Simulation summary

According to r2SCAN on HSE06 geometries, the nitrogen interstitial next to a fluorine-on-carbon substitution in 4H-carborundum (4H polytype, charge +1, spin 1/2, on the hexagonal site of C, about Cs symmetry, nucleus: C with 4 Si at 1.87 to 1.90 Å, 2.53 Å from the atom with the most spin) (remark: a lower, rearranged state exists; in a test radical the isotropic part was over 25% off the all-electron value) has an isotropic ¹³C hyperfine coupling a of 36.5 MHz and an axial ¹³C hyperfine coupling b (A∥ = a + 2b) of 10.2 MHz.